Simulation summary

- InP3 (R-3m, #166), after r2SCAN structural relaxation: r2SCAN + Boltzmann transport with a constant mean free path (remark: not checked against measurements) transverse Lorentz-force magnetoresistance Δρ/ρ (mean over three axes, B × MFP = 100 T nm) 2.4 %, transverse Lorentz-force magnetoresistance Δρ/ρ (mean over three axes, B × MFP = 1000 T nm) 83 %, longitudinal orbital MR (three-axis average, field × mean free path = 100 T nm) 0.86 %, longitudinal orbital MR (three-axis average, field × mean free path = 1000 T nm) 13 %
- gas-phase reaction Al(C2H5)2Cl → Al(C2H5)Cl + C2H5: RPBE//PBE0-D3(BJ) (remark: not checked against measurements) heat of reaction, ΔH, at 298 K 271.0 kJ mol⁻¹